Calculated properties

Compound	Symmetry	System	Functional	Result
Hf1 Se8 Ti2 V1	-	sheet	DFT (r2SCAN)	near-Fermi-level density of states (DOS, window half-width ≈ 0.4 eV) 0.287 states/eV per atom; spin polarisation in the vicinity of the Fermi level 62.03 %; highest spin magnetic moment among all atomic sites 1.405 μB
CaMgY2Au4	R-3m	-	N12	near-Fermi-level density of states (DOS, window half-width ≈ 0.4 eV) 0.569 states/eV per atom
monoclinic Ag1 Ga1 O1 S1	P21/c, no. 14	-	DFT (r2SCAN)	lattice constant a 9.352 Å; b 5.387 Å; unit cell dimension c 5.930 Å; density 5.101 g cm⁻³; mean nearest-neighbor separation 2.096 Å; ∠(a, c) of the conventional cell 100.5 °
monoclinic Al5 Ni4 Ru1	C2/m, no. 12	(100) surface plane, 5.9 Å slab	HISS	near-Fermi-level density of states (DOS, window half-width ≈ 0.2 eV) 0.281 states/eV per atom